Task: estimate the HSE06+rVV10 on r²SCAN+rVV10 geometries result for one Pt adatom on free-standing monolayer 1H-MoS2 with one Mo replaced by Nb (remark: not checked against measurements).
Answer: energy barrier for passing through the monolayer from the landing site 3.57 eV

Task: estimate the rev-vdW-DF2 on r²SCAN+rVV10 geometries result for single Re atom on free-standing graphene with a six-atom vacancy (one ring removed) whose 6 edge atoms are each terminated by one H (remark: not checked against measurements; a trap on the path costs more to leave; assumes that the spin changes freely).
Answer: energy barrier for passing through the monolayer from the landing site 0.33 eV

Q: What does r²SCAN+rVV10 give for one molybdenum atom on free-standing monolayer 1H-WS2 with oxygen in place of one sulfur of the upper face (remark: not checked against measurements; from below, a trap on the path costs more to leave; assumes that the spin changes freely)?
A: The energy barrier for penetration through the sheet from above, measured from the landing site is 3.28 eV and the permeation barrier through the sheet from the lower side, relative to the adsorption site where the atom lands is 3.10 eV.

Task: estimate the rev-vdW-DF2 on r²SCAN+rVV10 geometries result for one Sc atom on free-standing graphene with a trivacancy (remark: not checked against measurements; leaving the opening costs more).
Answer: energy barrier for passing through the monolayer from the landing site 0.12 eV

Q: What does RPBE on r²SCAN+rVV10 geometries give for one Pb atom on free-standing pristine monolayer GaSe (remark: not checked against measurements; the top is a crossing of two electronic states)?
A: The energy barrier for passing through the monolayer from the landing site is 1.88 eV.

Task: estimate the RPBE on r²SCAN+rVV10 geometries result for one W atom on a free-standing pristine PtS2 monolayer with the octahedral 1T structure (remark: not checked against measurements; assumes that the spin changes freely).
Answer: energy barrier for passing through the monolayer from the landing site 1.98 eV

Task: estimate the RPBE on r²SCAN+rVV10 geometries result for one antimony atom on an unsupported 1T-phase HfSe2 monolayer with one selenium vacancy on the upper side (remark: not checked against measurements; may not be converged).
Answer: energy barrier for penetration through the sheet from above, measured from the landing site 3.50 eV and permeation barrier through the sheet from the lower side, relative to the adsorption site where the atom lands 1.28 eV

Task: estimate the rev-vdW-DF2 on r²SCAN+rVV10 geometries result for a lone chromium (Cr) atom on free-standing monolayer h-BN with an isolated B vacancy, lattice stretched 4% in both in-plane directions (remark: not checked against measurements; leaving the opening costs more).
Answer: energy barrier for passing through the monolayer from the landing site 0.61 eV

Q: What does r²SCAN+rVV10 give for one Pt atom on free-standing graphene with a six-atom hole (one ring) (remark: not checked against measurements; the atom falls into the opening, which then holds it; leaving the opening costs more)?
A: The energy barrier for passing through the monolayer from the landing site is 0.00 eV.

Q: What does rev-vdW-DF2 on r²SCAN+rVV10 geometries give for one Ni atom on suspended single-layer h-BN with a 21.8° tilt GB made of 5-7 rings, N-N bonded (remark: not checked against measurements)?
A: The energy barrier for penetration through the sheet from above, measured from the landing site is 1.90 eV and the permeation barrier through the sheet from the lower side, relative to the adsorption site where the atom lands is 1.90 eV.

Q: What does HSE06+rVV10 on r²SCAN+rVV10 geometries give for one zinc atom on free-standing monolayer 1H-MoS2 with oxygen in place of one sulfur of the upper face (remark: not checked against measurements)?
A: The energy barrier for penetration through the sheet from above, measured from the landing site is 4.89 eV and the permeation barrier through the sheet from the lower side, relative to the adsorption site where the atom lands is 4.74 eV.

Task: estimate the rev-vdW-DF2 on r²SCAN+rVV10 geometries result for one Pd atom adsorbed on 2% biaxially tensile-strained free-standing pristine monolayer 1H-WSe2 (remark: not checked against measurements).
Answer: energy barrier for passing through the monolayer from the landing site 2.75 eV

Q: What does RPBE on r²SCAN+rVV10 geometries give for one Ni atom on free-standing graphene with a divacancy rebuilt as three pentagons and three heptagons (remark: not checked against measurements)?
A: The energy barrier for passing through the monolayer from the landing site is 2.94 eV.

Task: estimate the rev-vdW-DF2 on r²SCAN+rVV10 geometries result for one Cs atom on free-standing monolayer 1H-WSe2 with one Se vacancy in the upper face (remark: not checked against measurements).
Answer: energy barrier for penetration through the sheet from above, measured from the landing site 10.22 eV and permeation barrier through the sheet from the lower side, relative to the adsorption site where the atom lands 9.70 eV

Q: What does rev-vdW-DF2 on r²SCAN+rVV10 geometries give for single Cr atom on free-standing ML 1H-MoSe2 with a pair of nearest-neighbour vacant Se columns (remark: not checked against measurements; assumes that the spin changes freely; leaving the opening costs more)?
A: The energy barrier for passing through the monolayer from the landing site is 0.13 eV and the penetration barrier through the sheet from the most stable site is 0.32 eV.

Task: estimate the RPBE on r²SCAN+rVV10 geometries result for a lone sodium (Na) atom on free-standing monolayer h-BN with an isolated B vacancy, lattice stretched 2% in both in-plane directions (remark: not checked against measurements; leaving the opening costs more).
Answer: energy barrier for passing through the monolayer from the landing site 2.93 eV